First-principles data

crystal & theory & remark & Δ‡H at 298 K (doublet PES, referenced to separated reactants) [kJ mol⁻¹] \\
\hline
the gas-phase abstraction SnCl2 + GeH3 → SnCl + GeH3Cl & ωB97M-V//ωB97X-D3(BJ) & this method missed its lab check on activation energies & -6.6 \\